Calculated properties

rev-vdW-DF2 gives the band of the Si-O stretch of OH bonded to Si (mixed with the bend of OH bonded to Si; motion of the slab's own bonds; one mode per cell) at the reacting site before the step Hf-O-H* + Hf(NMe2)4 → Hf-O-Hf(NMe2)3* + HNMe2 (earlier: HfCl4 binds at O-H and loses Cl as HCl, then H2O replaces the grafted group's Cl with OH, releasing HCl (three times)) on hydroxylated (101) face of α-cristobalite SiO2 with 4.9 OH nm⁻² present as single silanols (A_cell = 1.6 nm²) (remark: such values missed their lab check in r2SCAN+rVV10) a harmonic normal-mode frequency of 911 1/cm.
PBEsol gives the band of the Ir-H stretch of IrH bonded to 9 Ir (one mode per cell) at the reacting site before the step Br* + H* → HBr (earlier: HBr dissociates at a bond to H) on bare (111)-oriented Ir (A_cell = 1.0 nm²) (remark: such values missed their lab check in r2SCAN+rVV10) a harmonic normal-mode frequency of 2170 1/cm.
r²SCAN+rVV10 gives the band of the symmetric W-C stretch of C bonded to O and W (mixed with the skeletal bend at C bonded to O and W; one mode per cell) at the reacting site after the step W(CO)6 → W(CO)5* + CO* on bare (110)-oriented Mo (A_cell = 1.1 nm²) (remark: such values missed their lab check in r2SCAN+rVV10; the product may have lower forms) a harmonic normal-mode frequency of 432 1/cm.
PBEsol at r²SCAN's lattice predicts that the complex formed by N at the O position and Ti at the Hf position (NO–TiHf) in ordered Hf0.5Zr0.5O2 in Pc (polar orthorhombic phase, Hf and Zr in alternate (001) planes, charge +3, at a 3-fold site of O, C1 symmetry, local vibrational mode: the only one) (remark: its lab check passed, but had no case like this) has a mode frequency (harmonic) of 946 1/cm.
HSE06 at r²SCAN's lattice predicts that the complex formed by C at the Al position and Cl at the O position (CAl–ClO) in α-Al2O3 in R-3c (charge 0, C1 symmetry, local vibrational mode: the highest of 2) (remark: its lab check passed, but had no case like this) has a mode frequency (harmonic) of 1129 1/cm.
PBEsol predicts that the band of the Si-O stretch of O bonded to three Hf and Si (one mode per cell) at the reacting site after the step O-H* + SiCl4 → O-SiCl3* + HCl on hydroxylated m-HfO2(-111) with 2.3 terminal and 2.3 bridging OH groups per nm² (A_cell = 1.3 nm²) (remark: such values missed their lab check in r2SCAN+rVV10; the product may have lower forms) has a harmonic normal-mode frequency of 576 1/cm.
PBEsol predicts that the band of the symmetric Ge-H stretch of GeH3 bonded to Si (mixed with the symmetric Ge-H stretch of GeH3 bonded to Ge; one mode per cell) at the reacting site after the step Ge2H6(g) → GeH3* + GeH3* (at two bonded surface atoms (bare Si and bare Ge)) on otherwise H-terminated Si(110) (A_cell = 1.3 nm²) (remark: the product may have lower forms) has a harmonic normal-mode frequency of 2047 1/cm.
r2SCAN gives the complex formed by B at the Mg position and Ga at the Mg position (BMg–GaMg) in MgO (charge +2, Cs symmetry, local vibrational mode: the 3rd highest of 4, mostly of atoms other than the defect's B) (remark: its lab check passed, but had no case like this) a mode frequency (harmonic) of 859 1/cm and an ω_harm (defect B: ¹¹B → ¹⁰B) of 862 1/cm.
rev-vdW-DF2 gives the band of the skeletal bend at CH bonded to two C and N (mixed with the skeletal bend at N bonded to two C and Ru; rock of CH3 bonded to C; the 3rd highest in wavenumber of 3 such; one mode per cell) at the reacting site after the step SiH3(NiPr2) → SiH3* + NiPr2* on bare Ru(0001) (1.0 nm² cell) (remark: such values missed their lab check in r2SCAN+rVV10; the product may have lower forms) a harmonic normal-mode frequency of 298 1/cm.
PBEsol at r²SCAN's lattice predicts that Be on Ga's site next to a vacancy of Sb in zinc-blende GaSb in F-43m (charge 0, Cs symmetry, local vibrational mode: the 2nd highest of 3, mainly a stretch of Sb-Be) has a harmonic mode frequency ω (64-site supercell, Brillouin zone sampled at one point) of 512 1/cm.
r²SCAN+rVV10 predicts that the band of the Hf-N stretch of NH2 bonded to Hf and N (mixed with the symmetric Hf-N stretch of NH2 bonded to Hf and Si; one mode per cell) at the reacting site after the step N-HfCl3* + N2H4 → N-HfCl2(NHNH2)* + HCl (earlier: HfCl4 binds at N-H and loses Cl as HCl) on β-Si3N4(0001) covered with NH2 (6.0 nm⁻²) and NH (6.0 nm⁻²) (A_cell = 1.5 nm²) (remark: such values missed their lab check in r2SCAN+rVV10; the product may have lower forms; less sure, as it couples to atoms that were held) has a harmonic normal-mode frequency of 317 1/cm and a ν̃_harm with H replaced by ²H of 290 1/cm.
PBEsol at r²SCAN's lattice gives the complex formed by Si at the Al position and Si at the Al position (SiAl–SiAl) in AlAs (charge 0, Cs symmetry, local vibrational mode: the 2nd highest of 6 found about its light atoms, in a phonon gap) (remark: its lab check passed, but had no case like this; the defect has a further local mode, which wasn't calculated) a harmonic mode frequency ω (64-site supercell, Brillouin zone sampled at one point) of 315 1/cm.
HSE06 gives the complex formed by a B substitutional and a P substitutional (BGe–PGe) in Ge (at the measured lattice, charge 0, C3v symmetry, local vibrational mode: the 3rd highest of 4, 2-fold degenerate) a harmonic mode frequency ω (64-site supercell, Brillouin zone sampled at one point) of 339 1/cm.
PBEsol at r²SCAN's lattice gives the complex formed by C at the As position and Sn at the In position (CAs–SnIn) in CuAu-I ordered In0.5Ga0.5As in P-4m2 (In and Ga in alternate (001) planes (the real alloy is mostly random), charge 0, Cs symmetry, local vibrational mode: the highest of 3) a harmonic mode frequency ω (64-site supercell, Brillouin zone sampled at one point) of 526 1/cm.
RPBE at r²SCAN's lattice predicts that the complex formed by La at the Hf position and an interstitial H atom (La_Hf–H_i) in HfSiO4 in I41/amd (charge 0, C1 symmetry, local vibrational mode: the 2nd highest of 4, a bend or wag of H across its bond to O) has a harmonic mode frequency ω (96-site supercell, Brillouin zone sampled at one point) of 1264 1/cm.
r2SCAN gives C on As's site next to Si on B's site in cubic BAs in F-43m (charge 0, C3v symmetry, local vibrational mode: the 4th highest of 9, mostly of atoms other than the defect's C and Si, 2-fold degenerate, in a phonon gap) (remark: its lab check passed, but had no case like this) a mode frequency (harmonic) of 586 1/cm.
r2SCAN predicts that the complex formed by Cl at the S position and an interstitial H atom (Cl_S–H_i) in 2H-MoS2 in P63/mmc (2H polytype, at the measured lattice, charge -1, Cs symmetry, local vibrational mode: the 4th highest of 4, mostly of atoms other than the defect's H, in a phonon gap) (remark: its lab check passed, but had no case like this) has a mode frequency (harmonic) of 263 1/cm and a ν̃_harm (³⁵Cl → ³⁷Cl at one Cl atom 2.08 Å from the defect's H) of 259 1/cm.
rev-vdW-DF2 gives the band of the symmetric C-H stretch of CH3 bonded to N (one mode per cell) at the reacting site after the step SiMe3(NMe2) → SiMe3* + NMe2* on bare (111)-oriented Al (A_cell = 1.1 nm²) (remark: such values missed their lab check in r2SCAN+rVV10; the product may have lower forms) a harmonic normal-mode frequency of 2829 1/cm.
PBEsol at r²SCAN's lattice predicts that the complex formed by Ge at the Ga position and P at the N position (GeGa–PN) in GaN (charge +1, Cs symmetry, local vibrational mode: the highest of 3, mainly a stretch of Ge-P, in a phonon gap) (remark: its lab check passed, but had no case like this) has a mode frequency (harmonic) of 486 1/cm.
PBEsol at r²SCAN's lattice predicts that the complex formed by B at the Ge position and a vacant Si site (BGe–VSi) in zinc-blende Si0.5Ge0.5 in F-43m (an ordered alloy, charge -1, C3v symmetry, local vibrational mode: the 2nd highest of 3, in a phonon gap) (remark: its lab check passed, but had no case like this; the ground state's spin is unsure; another spin is lower in r2SCAN) has a harmonic mode frequency ω (64-site supercell, Brillouin zone sampled at one point) of 272 1/cm.
PBEsol at r²SCAN's lattice gives the complex formed by B at the Ga position and O at the As position (BGa–OAs) in GaAs (charge -1, Cs symmetry, local vibrational mode: the 3rd highest of 4) a harmonic mode frequency ω (64-site supercell, Brillouin zone sampled at one point) of 436 1/cm.
rev-vdW-DF2 gives the band of the bend of CH bonded to two C (mixed with the bend of CH bonded to two C and two Co; the highest in wavenumber of 3 such; one mode per cell) at the reacting site after the step aniline → NHPh* + H* (aniline dissociates at a bond to H) on bare (0001)-oriented Co (A_cell = 0.8 nm²) (remark: such values missed their lab check in r2SCAN+rVV10; the product may have lower forms) a harmonic normal-mode frequency of 954 1/cm.
HSE06 at r²SCAN's lattice gives Be on In's site next to P on In's site in zinc-blende InP in F-43m (charge -1, Cs symmetry, local vibrational mode: the highest of 13 found about its light atoms) (remark: further local modes may be missing; the cell may be too small) a harmonic mode frequency ω (64-site supercell, Brillouin zone sampled at one point) of 484 1/cm.
HSE06 at r²SCAN's lattice gives the complex formed by As at the Si position and an interstitial N atom (As_Si–N_i) in 4H-SiC (4H polytype, charge +1, C1 symmetry, local vibrational mode: the highest of 4, mainly a stretch of C-N) a mode frequency (harmonic) of 1426 1/cm.
PBEsol at r²SCAN's lattice gives Cl on Se's site next to Li on Zn's site in zinc-blende ZnSe in F-43m (charge 0, C3v symmetry, local vibrational mode: the highest of 2, 2-fold degenerate) a harmonic mode frequency ω (64-site supercell, Brillouin zone sampled at one point) of 354 1/cm.
r2SCAN predicts that the complex formed by Cd at the Ga position and O at the P position (CdGa–OP) in GaP (charge 0, C3v symmetry, local vibrational mode: the only one, in a phonon gap) (remark: its lab check passed, but had no case like this) has a mode frequency (harmonic) of 291 1/cm, a harmonic mode frequency ω (64-site supercell, Brillouin zone sampled at one point) of 289 1/cm and a harmonic LVM frequency with the defect's ¹⁶O replaced by ¹⁸O of 278 1/cm.
PBEsol gives the band of the bend of OH bonded to Sn (one mode per cell) at the reacting site after the step O-SnMe3* + H2O → O-SnMe2(OH)* + CH4 (earlier: SnMe4 binds at O-H and loses Me as CH4) on a-InGaZnO4 with 6.9 surface OH sites per nm² (A_cell = 1.2 nm²) (remark: such values missed their lab check in r2SCAN+rVV10; one small patch, and a learned potential made the glass; another conformer than in r2SCAN+rVV10; the product may have lower forms) a harmonic normal-mode frequency of 1170 1/cm.
PBEsol gives the band of the Al-N stretch of NH2 bonded to Al (2 modes per cell) at the reacting site after the step N-H* + Hf(NMe2)4 → N-Hf(NMe2)3* + HNMe2 on AlN(10-10), with one NH2 on each top Al and one H on each top N (0.9 nm² cell) (remark: the product may have lower forms) an intensity-weighted harmonic frequency ΣI_iω_i/ΣI_i of 713 1/cm.
HSE06 at r²SCAN's lattice gives the complex formed by a vacant O site and an interstitial H atom (Vac_O–H_i) in cubic Sc2O3 (charge -1, C1 symmetry, local vibrational mode: the highest of 3) a harmonic mode frequency ω (80-site supercell, Brillouin zone sampled at one point) of 1544 1/cm.
r²SCAN+rVV10 gives the band of the bend of PH bonded to Ga, In and P (the lower in wavenumber of 2 such; one mode per cell) at the reacting site before the step Zn(CH3)2(g) + H* → ZnCH3* + CH4(g) (at a surface P atom; with one H on each dimer) on H-capped In0.5Ga0.5P(001)-(2×2) (A_cell = 1.3 nm²) a harmonic normal-mode frequency of 591 1/cm and a ν̃_harm with H replaced by ²H of 437 1/cm.